At the r²SCAN level, Al_Si at the (114)[1-10] symmetric tilt grain boundary in C11b WSi2 (Si-site substitution at the loosest site, GB area per solute 0.82 nm²) (remark: not checked against measurements) shows an E_seg relative to a substitutional site in bulk WSi2 (negative if bound) of 0.20 eV.